Computed values

Formula & Case & Method & Remark & Reaction energy (to the separated products) [eV] & Reaction energy (to the adsorbed products, before desorption) [eV] & Desorption energy of the gaseous product [eV] \\
\hline
otherwise H-covered Ge(110) & reaction SnH3* → SnH* + H2(g) (elimination from an adsorbed fragment; the group's H leaves with one of its own H atoms) at two bonded surface atoms (Ge-SnH3 and Ge-H), 1.36 nm² cell & HSE06-D3(BJ)//r2SCAN+rVV10 & not checked against measurements; the surface rearranged as it relaxed & 0.50 & 0.40 & 0.11 \\